With HISS, we obtain for an O vacancy with added F near the interface of SiO2 on the polar faces of 4H-SiC (2.6 Å into the amorphous SiO2 from interface 1, the Si face, (0001), of 4H-SiC against SiO2) (remark: one site in one model; the passivant doesn't stay bonded at the defect; a nearby site is lower; a lower state of another sort isn't counted; not checked against measurements) a binding energy of F relative to a free F atom (positive if bound), charge state 0 before and after binding of 5.05 eV.

With ωB97M-V/C-PCM//B3LYP-D4, we obtain for the aqueous cleavage of the Si-N bond of Si(OSiH3)3-NHSiH3 (a cluster model of silicon oxynitride) by H3PO4 with H3O⁺ (3 further explicit waters, etchant at 1 mol/L, its parts already together, associative path) (remark: this method missed its lab check) a Gibbs free energy of the reactant complex relative to the separated reactants at 25 °C of 37.4 kJ mol⁻¹, a Gibbs free energy of the first transition state (Si-O bond formation) relative to the separated reactants at 25 °C of 37.8 kJ mol⁻¹, a free energy of the adduct intermediate relative to the isolated reactants at 25 °C of 24.8 kJ mol⁻¹, a free energy of the second transition state (Si–N bond breaking) relative to the isolated reactants at 25 °C of 36.5 kJ mol⁻¹ and a ΔG(separated reactants → product complex) at 25 °C of -34.9 kJ mol⁻¹.

With HSE06 on r2SCAN geometries, we obtain for an O atom (neighbours Ga at 1.86 Å (which has 4 O), Zn at 1.91 Å (4 O), Zn at 1.91 Å (4 O); 2.39 Å from the defect) at an O vacancy holding one H (charge +1; as H on metal; the missing O was bonded to 2 Ga and 2 Zn; nearest metals Zn at 1.9 Å, Ga at 1.9 Å, Zn at 2.4 Å, Ga at 2.4 Å and Zn at 3.4 Å) in amorphous Ga-Zn oxide (Ga:Zn = 2:1) (remark: such values missed their lab check; a learned potential made the glass) a ¹⁷O quadrupolar coupling constant C_Q of 5.91 MHz and a ηQ of 0.25.

Calculations on a shorted metal-ferroelectric-metal structure of Pca2_1 Hf0.5Zr0.5O2(001) with W(110) as top and bottom electrodes (8 cation planes thick, ordered alloy, bcc W strained to fit the film, abrupt single-domain model, polarization counted from cubic fluorite, with Zr in place of all the outermost cations at its top interface, at the top electrode) with TASK on r2SCAN+rVV10 geometries (remark: the same calculation in r2SCAN+rVV10 missed its lab check; includes any change in the interface's bonding) yield a change in electron Schottky barrier height on polarization reversal (P away from minus toward the electrode) of -0.56 eV.

Calculations on Al-site Be at an a-type TED in hexagonal Al1 N1 (space group P6_3mc) (Burgers vector 1/3⟨11-20⟩, line along [0001], glide plane (1-100), core structure: 4 ring, one defect per 10.0 Å of line) with DFT-r2SCAN yield a d_min(Be–X) in bulk, X = any neighboring atom, charge state -1 of 1.82 angstrom and a Löwdin atomic charge on Be in the bulk (q = -1) of 1.57 e.

With DFT-r2SCAN, we obtain for the H_i–O_i center in cubic Y2O3 (charge -1, C1 symmetry, local vibrational mode: the 3rd highest of 5, a bend or wag of H across its bond to O) a harmonic ¹⁶O → ¹⁸O isotope shift for the defect O atom of -3.9 cm^-1 and a harmonic mode shift Δν upon ¹⁸O labeling of one ¹⁶O site 2.44 Å away from the defect O of -2.3 cm^-1.

Calculations on HfO2:(Ba,Nb) in the polar Pca2₁ phase, on 3.12% and 6.25% of cation sites respectively (zero stress, single Hf29Nb2BaO64 SQS, homogeneous polarization switching via the tetragonal phase) with DFT-PBEsol (remark: not checked against measurements) yield a ferroelectric switching barrier of 61.2 meV per formula unit, an energy offset of the reversed-polarization state from the starting state, without dopant migration of -7.2 meV per formula unit and a spontaneous polarization Ps (half the switched charge along c) of 54.2 μC/cm2.

Calculations on an O atom (bonded to 2 In and 2 Ga; 3.99 Å from the defect) at interstitial H (charge -1; as a hydroxyl; nearest metals In at 2.4 Å, Ga at 2.6 Å, In at 2.6 Å, In at 2.7 Å and In at 2.8 Å) in non-crystalline In-Ga oxide of metal composition In:Ga = 3:1 with HSE06 on r2SCAN geometries (remark: such values missed their lab check; a learned potential made the glass; it may ionize in a larger cell; metals trap two of the electrons, and in HSE06 such forms are almost never as stable as charge +1) yield a ¹⁷O quadrupolar coupling constant C_Q of -2.88 MHz.

Calculations on an In atom (bonded to 5 O at 2.09 to 2.29 Å) in amorphous 2:3:1 indium-gallium-zinc oxide (quenched, defect-free, sample ID 7) with HSE06 on r2SCAN geometries (remark: such values missed their lab check, which had only other elements; a learned potential made the glass) yield a C_Q(¹¹⁵In) of -136 MHz.

Calculations on the TS for P penetration into the Co/Si-terminated CoSi2(110) surface (P coverage 1.2 atoms/nm², between the most stable subsurface sites at depths of up to 2.15 Å and 2.15–4.3 Å) with rev-vdW-DF2 (remark: the saddle leads to a state with a displaced host atom) yield a max. host atom displacement of 0.45 angstrom and an elastic strain energy stored in the host lattice of 1.49 eV.

With r2SCAN on r2SCAN+rVV10 geometries, we obtain for one Ar atom in Si46N32C26H28 model of a-SiCN:H at 21 at% H (at one cell's bottleneck, in a ring of 10 Si, 6 C and 4 N atoms, centred 1.69 Å from the nearest atom of the undisturbed glass, closest contact Ar to H 2.24 Å) (remark: not checked against measurements; the glass is a bond-switching model) an overall permeation barrier along the optimal minimum-energy path (MEP) through the glass, referenced to the isolated gas species of 1.06 eV and an energy barrier for diffusion along the easiest path through the glass (highest point minus lowest-energy site) of 1.00 eV.

Calculations on aqueous-phase rupture of the Nb–N linkage in NbO(OH)2-NHNbO(OH)2, a molecular model of surface-oxidised niobium nitride, by water alone (model with 3 extra explicit waters, bond hydrolysis in pure water) with LC-ωPBE-D3(BJ)/SMD//B3LYP-D4 (remark: this method missed its lab check; the metal has fewer neighbors than in many solids, so may react far more easily than its film; the metal may hold too few waters; ωB97M-V's barriers on metals are below measured ones; forms with a further bridge, which can be much lower, were left out) yield a free energy of activation ΔG_act (25 °C, max. rise from reactants or any prior minimum) of 31.2 kJ mol⁻¹ and a common logarithm of the transition-state theory (TST) rate per bond per second in pure water at 25 °C of 7.3.